Ga₂AlN₃ in No. 164 / PET-OMat-S (machine-learned potential) / average volume per atom: 9.3 Å³/atom
Cd2SSe in P3m1 / PBEsol / average volume per atom: 26.3 Å³/atom
LiZrNbAg in No. 25, -1% isotropic strain within the (100) plane / PBEsol+D3(BJ)-ATM / average volume per atom: 16.6 Å³/atom
Zn2HfGeO6 in R3 / PBE0@PBE / computed smallest direct gap: 5.725 eV
Sr₂PbGeO₆ in No. 123 / MACE-MPA-0 (machine-learned potential) (remark: without LO-TO splitting) / highest Γ-point phonon frequency: 742 cm-1
BNbO₄ in No. 141, applied [110]–[001] shear of +3% / PBEsol / computed smallest direct gap: 2.565 eV
Au in Fm-3m / PBE / bulk elastic modulus: 141 GPa [measured: bulk modulus 165 GPa]
LaYPt₄Ga₄ in No. 99, +1% isotropic strain within the (001) plane / r2SCAN / average volume per atom: 19.0 Å³/atom
rock-salt AgCl / PBE+D3(BJ) / computed energy gap: 1.14 eV [measured: band gap 3.2 eV (indirect)]
ordered In₄Ge₀.₅Si₀.₅O₈ in No. 2 / PBEsol / lattice constant a: 6.425 angstrom / b: 6.709 angstrom / cell parameter along the c axis: 8.317 angstrom / theoretical density: 6.212 g cm⁻³ / mean NN distance: 1.976 angstrom / minimum first-shell coordination distance d_min of O: 1.739 angstrom
CoPt₂Ni₃Si₆ in No. 99 / PBEsol / average volume per atom: 12.4 Å³/atom
Ti₃Ta₃C₄Si₂ in No. 156 / r2SCAN / electronic DOS in a window of about ±0.4 eV centered on the Fermi energy: 0.365 states/eV per atom
ordered Ge₁.₅Si₁.₅N₄ in No. 146 / PET-OMAD-S (machine-learned potential) / E_f: -0.65 eV/atom
Pb₃Sb in No. 47 / r2SCAN / average volume per atom: 30.6 Å³/atom
ordered Ge₀.₅Si₀.₅O₂ in No. 164 / rigid-ion Morse (force field) / average volume per atom: 18.9 Å³/atom
Mn₃Fe₃Cd₂ in No. 187 / PET-OMat-S (machine-learned potential) / G_Hill: 28.30 GPa / Hill Young's modulus EH: 74.93 GPa / C11: 104.1 GPa / C12: 63.18 GPa / C13: 38.12 GPa / C33: 152.4 GPa